Simulation summary

compound  theory  minimum bond length from adsorbed-species carbon to surface molybdenum [Å]  minimum bond length from adsorbed-species hydrogen to surface molybdenum [Å]  minimum bond length from adsorbed-species nitrogen to surface molybdenum [Å]  largest C-C bond length inside the adsorbate [Å]  d(C–N) in the adsorbate [Å]
CH3C(CH2)(CH3)N/Mo(110)  rev-vdW-DF2  2.30  2.08  2.06  1.56  1.49